DFT results

Compound, Symmetry, Case, Method, Remark, Surface energy [J/m²], experiment
rock-salt TiC, Fm-3m, "(110) surface, 7.7 Å film", MACE-MPA-0 (machine-learned potential), -, 3.47, TiC (Fm-3m): mean surface energy = 1.19 J/m² (polycrystal)
SrAg2, Imma, "(110) surface, 8.2 Å film", PET-OMAD-S (machine-learned potential), -, 0.79, -
strontium copper nitride SrCu2N2, No. 10, "(110) slab, 10.0 Å thick", GGA-PBEsol, -, 0.18, -
MgCdSe2, R-3m, "(11-20) surface, 3.9 Å film", SevenNet-0 (machine-learned potential), -, 0.29, -
2H-CuAlO2, P63/mmc, "(11-20) surface, 7.1 Å film", SevenNet-l3i5 (machine-learned potential), -, 1.27, -
hexagonal VSi2, -, "(0001) slab, 8.5 Å thick", PW91, doubtful: it includes the strain energy of another functional's geometry, 2.08, -
IrCuGe2, Pnnm, "(010) surface, 9.8 Å film", optB88-vdW, doubtful: it includes the strain energy of another functional's geometry, 1.31, -
In2PSb, No. 156, "(11-20) slab, 6.7 Å thick", r²SCAN, -, 0.45, -
rock-salt LuN, -, "(001) slab, 7.1 Å thick", SevenNet-l3i5 (machine-learned potential), -, 1.17, -
antifluorite Mg2Sn, Fm-3m, "(110) surface, 9.5 Å film", r²SCAN, doubtful: it includes the strain energy of another functional's geometry, 0.67, -
W3Mo2, C2/m, "(100) surface, 3.5 Å film", GGA-PBEsol, -, 3.54, -
lithium gold phosphide Li2AuP, No. 194, "(0001) slab, 7.8 Å thick", DFT-LDA, doubtful: it includes the strain energy of another functional's geometry, 0.50, -
Li5Sn2 intermetallic, No. 166, "(0001) slab, 13.2 Å thick", MACE-MPA-0 (machine-learned potential), -, 0.65, -
hexagonal La2O3, No. 164, "(0001) slab, 12.1 Å thick", PW91, doubtful: it includes the strain energy of another functional's geometry, 0.64, -
Sn3Si, I-42d, "(110) surface, 8.4 Å film", GGA-PBEsol, -, 0.57, -
iron boride FeB2, No. 62, "(100) slab, 11.9 Å thick", LAK, doubtful: it includes the strain energy of another functional's geometry, 2.57, -
ferroelectric LiTaO3, -, "(11-20) slab, 5.1 Å thick", GGA-PBE, doubtful: it includes the strain energy of another functional's geometry, 0.92, -
AuCuSn2 intermetallic, No. 58, "(001) slab, 8.7 Å thick", GGA-PBE, -, 0.68, -
CaC2-type BaO2, -, "(001) slab, 10.3 Å thick", MACE-MPA-0 (machine-learned potential), -, 0.40, -
Sc2InN3, I4/mmm, "(110) surface, 6.9 Å film", DFT-LDA, doubtful: it includes the strain energy of another functional's geometry, 1.39, -
barium silicide BaSi, No. 63, "(100) slab, 7.4 Å thick", r2SCAN+D3(BJ), doubtful: it includes the strain energy of another functional's geometry, 1.03, -
wurtzite AlSb, -, "(11-20) slab, 13.0 Å thick", PBEsol+D3(BJ), doubtful: it includes the strain energy of another functional's geometry, 0.78, -
sodium tin sulfide Na4SnS4, No. 114, "(001) slab, 6.9 Å thick", GGA-PBE, doubtful: it includes the strain energy of another functional's geometry, 0.40, -
E-phase TiNiSi, -, "(100) slab, 6.2 Å thick", DFT-LDA, doubtful: it includes the strain energy of another functional's geometry, 2.99, -